DFT results

Al$_3$FeSi$_2$ in Pbcn, point defect Zn$_{Si}$, substitution level 1/8; r2SCAN meta-GGA; unit cell dimension a: 6.071 Å; b lattice parameter: 6.069 Å; c-axis lattice parameter: 9.340 Å; average distance from the impurity site to the 9 nearest atoms: 2.629 Å; volume change per atom: 0.819 %
La4PbGeI4 in C2/m; r²SCAN+D3(BJ); effective mass of electrons: 0.42 m_e
VNbO4 in Pbcn; PBEsol+DMFT; long-time d-shell moment in the paramagnet (maximum over sites): 1.851 μ_B; largest instantaneous d-shell moment m$_{inst}$: 2.129 μ_B
tetragonal bismuth oxybromide, neutral point defect V$_{Br}$, 24-site supercell, all Δμ = 0 relative to the elemental phases; SevenNet-0+D3(BJ) (machine-learned potential); defect formation energy: 2.3 eV
CuCsS in Cmcm, point defect P$_{S}$, substitution level 1/12; r²SCAN+rVV10; total magnetization of the cell: 1 μ_B; highest spin magnetic moment among all atomic sites: 0.283 μ_B
LaAu, (001) film, about 9 Å thick, with Cu for the outermost Au; DFT (PBEsol); electronic density of states near the Fermi level (within about 0.2 eV): 0.989 states/eV per atom
Ag$_2$SbTe$_2$Se in Cmc2$_1$, (110) face, 12.4 Å thick layer; HSE06 hybrid DFT; vacuum work function: 5.3 eV
GaZr$_5$HfSb$_2$ in Amm2; r2SCAN meta-GGA; electronic density of states near the Fermi level (within about 0.4 eV): 0.407 states/eV per atom
ordered Hf$_{2.5}$Zr$_{0.5}$PAs in Amm2; r²SCAN+D3(BJ)+SOC; computed VBM–CBM gap: 0.0 eV
Fe$_7$Y$_3$Si$_2$ in C2/m, neutral point defect V$_{Y}$ (16-fold site), 36-atom supercell; DFT (PBEsol); electronic density of states near the Fermi level (within about 0.4 eV): 0.908 states/eV per atom; near-E$_F$ spin polarization: -27.36 %; total magnetization of the cell: 31.6 μ_B; highest spin magnetic moment among all atomic sites: 1.935 μ_B
ordered Mg$_{0.125}$Zn$_{0.875}$O in C2, neutral point defect V$_{O}$ (site 1 of 4), 32-atom supercell; HSE06 hybrid DFT; computed largest spacing between adjacent energy levels near the Fermi level: 2.802 eV; computed E$_{LUMO}$ − E$_{HOMO}$: 2.802 eV
Hg$_4$BeMgS$_6$ in Cm; HSE06 hybrid DFT; enthalpy of formation: -0.6 eV per atom
ordered Hf$_{0.6}$Zr$_{0.4}$C in I4/mmm, (110) face, 6.9 Å thick layer; HSE06 hybrid DFT; electronic density of states near the Fermi level (within about 0.2 eV): 0.102 states/eV per atom
ordered Mg$_{0.4}$Cd$_{0.6}$S in R3m, point defect Li$_{Mg}$ (site 1 of 2), substitution level 1/8; r2SCAN meta-GGA; substitution energy E$_{sub}$: 2.3 eV
Tl3NbS4 in I-43m; DFT-LDA; computed largest spacing between adjacent energy levels near the Fermi level: 2.067 eV; computed E$_{LUMO}$ − E$_{HOMO}$: 2.067 eV; vs observed: optical gap = 2.5 eV (optical transmittance edge)
Ga$_6$Mg$_2$Ba in Immm; r²SCAN+SOC; electronic density of states near the Fermi level (within about 0.2 eV): 0.290 states/eV per atom
CoIrTa$_4$ in P4/mcc, (101) face, 9.8 Å thick layer; DFT-LDA; computed VBM–CBM gap: 0.0 eV
Mg2Pd2In3 in C2/m, (100) surface, 9.1 Å film; HSE06 hybrid DFT; computed VBM–CBM gap: 0.0 eV
ordered HfPtS$_{1.5}$Se$_{2.5}$, neutral point defect V$_{Se}$ (site 3 of 3) in a sheet, 36-site supercell, all Δμ = 0 relative to the elemental phases; r2SCAN meta-GGA; defect formation energy: 1.7 eV
CuSe2Br in P21/c, Te substituting for Se (site 1 of 2), 1 in 16; DFT-LDA; computed largest spacing between adjacent energy levels near the Fermi level: 0.676 eV; computed E$_{LUMO}$ − E$_{HOMO}$: 0.676 eV
HfRh6Si4 in P-6m2, Ru substituting for Rh (5-fold site), 1 in 18; MACE-MPA-0 (machine-learned potential); substitution energy E$_{sub}$: 0.6 eV
Hf$_2$YN$_3$ in P-3m1; r2SCAN meta-GGA; average volume per atom: 12 Å3/atom
Ta$_4$Ti$_3$SiC$_4$ in P3m1, point defect Nb$_{Ta}$ (site 1 of 4), substitution level 1/16; r²SCAN+SOC; electronic density of states near the Fermi level (within about 0.4 eV): 0.456 states/eV per atom
NbNaK$_2$Se$_4$ in I-42m, (100) face, 15.9 Å thick layer; TASK (remark: doubtful: the cells may differ in a second way, such as a distortion that only some of them made, so their differences needn't come from the stated change); IP: 6.0 eV
metacinnabar (mercury sulfide), point defect Ir$_{Hg}$, substitution level 1/16; OFR2; computed E$_{LUMO}$ − E$_{HOMO}$: 0.000 eV
Al$_2$NiTi in Cmcm; mBEEF (remark: doubtful: it includes the strain energy of another functional's geometry); enthalpy of formation: -0.6 eV per atom
V$_2$Ga$_2$O$_7$ in C2/m, (010) face, 12.8 Å thick layer; DFT-LDA; magnetic moment per atom: 0.2 Bohr magnetons per atom
GaZr$_3$N$_2$ in P6$_3$/mmc, point defect P$_{N}$, substitution level 1/12; r²SCAN+SOC (remark: doubtful: it includes the strain energy of another functional's geometry); substitution energy E$_{sub}$: 2.4 eV
Zn$_5$AuPd$_4$ in P4/mmm, neutral point defect V$_{Zn}$ (site 2 of 3), 40-site supercell, all Δμ = 0 relative to the elemental phases; r2SCAN meta-GGA; defect formation energy: 1.0 eV
BaCaSi in Pnma, (100) surface, 12.7 Å film; MACE-MPA-0 (machine-learned potential); surface energy γ: 0.7 J m-2
ordered Ge$_{1.5}$Si$_{3.5}$C in P3m1, point defect Sb$_{Ge}$ (next to 1 Ge and 3 Si), substitution level 1/12; DFT (PBEsol); electronic density of states near the Fermi level (within about 0.4 eV): 0.156 states/eV per atom
Ru$_6$TaTi in P4/mmm, neutral point defect V$_{Ta}$, 32-atom supercell; r2SCAN meta-GGA; electronic density of states near the Fermi level (within about 0.4 eV): 1.188 states/eV per atom